Simulation summary

La4N2O3 [C2/m], (010) surface, 7.3 Å film
functional: HSE12
calculated band gap: 2.55 eV

In3AlP4 [R-3m], neutral P vacancy (next to 3 Al and 3 In), 32-atom cell, from the pure elements
functional: PBEsol
formation energy: 0.35 eV

Na1 S2 Tm1 [R-3m]
functional: r2SCAN
formation energy: -2.05 eV/atom

Hg4S2SeTe [Pmm2], Cl substituting for Se, 1 in 4
functional: PBEsol
substitution energy: -0.23 eV

Au3 Pt1 [P-6m2], Co-for-Pt substitution, 1 in 9
functional: r2SCAN
remark: doubtful: the run may have ended in a false, metastable or unconverged electronic or spin state
spin polarisation near the Fermi level: -8.59 %
net spin moment of the cell: 2.86 μB
largest spin moment on one atom: 2.378 μB

Fe1 Zn2 [Cmcm], (001)-oriented surface, 6.3 Å film
functional: PBEsol
calculated band gap: 0.00 eV

B4 Co3 Fe1 [Pm], neutral Fe vacancy, 32-atom cell
functional: r2SCAN
mean outward shift of the defect site's first shell of neighbours: -0.027 Å
largest shift of a host atom: 0.089 Å

C2 Ge5 P1 Si6 Sn2 [Cm], middle pair
functional: HSE06
density of states within about 0.4 eV of the Fermi level: 0.122 states/eV per atom

AcZnPO [P4/nmm], (100) surface, 10.2 Å film
functional: r2SCAN
calculated smallest direct gap: 1.346 eV

Hg1 Mg1 S4 Zn2 [I-42m], Sb-for-S substitution, 1 in 16
functional: HSE06
remark: doubtful
net spin moment of the cell: 0.000 μB
largest spin moment on one atom: 0.001 μB

Cu3 Ni1 Sc4 [P4/mmm]
functional: PBEsol
density of states within about 0.2 eV of the Fermi level: 0.722 states/eV per atom
shear modulus (Hill average): 44.78 GPa
Young's modulus (Hill average): 117.4 GPa
elastic constant C11: 153.9 GPa
elastic constant C12: 79.31 GPa
elastic constant C13: 78.95 GPa

Ba2 In1 [Pnma]
functional: SOGGA
remark: doubtful: it includes the strain energy of another functional's geometry
formation energy: -0.30 eV/atom

La4Pd3PtP2As2O4 [Fmm2]
functional: HSE06
density of states within about 0.4 eV of the Fermi level: 0.261 states/eV per atom

Hg4 S1 Se3 [Pmm2], neutral Hg vacancy (next to 1 S and 3 Se), 32-atom cell, from the pure elements
functional: r2SCAN
remark: doubtful
formation energy: 2.04 eV

Co1 Fe4 Ge1 Mn6 [Amm2]
functional: optPBE-vdW
density of states within about 0.4 eV of the Fermi level: 1.194 states/eV per atom
spin polarisation near the Fermi level: 41.29 %
largest spin moment on one atom: 1.931 μB

F1 Mg2 N1 [Fd-3m]
functional: r2SCAN
median energy of the optical transitions: 8.541 eV